Calculated properties

bare α-quartz SiO$_2$(0001) with a siloxane-bridged termination, band of the antisymmetric C-H stretch of CH3 bonded to N (the lower in wavenumber of 2 such; 2 modes per cell) at the reacting site after the step SiMe3(NMe2) → SiMe3* + NMe2*, 1.4 nm² cell
functional: r²SCAN+rVV10
remark: such values missed their lab check in r2SCAN+rVV10; the product may have lower forms
lowest harmonic normal-mode frequency within the band: 3024 cm-1
position of the band's highest-lying mode in the harmonic approximation: 3031 cm-1